Computed values

[r2SCAN+rVV10] Sc2TlC in P63/mmc, (0001) surface: surface energy = 1.51 J/m²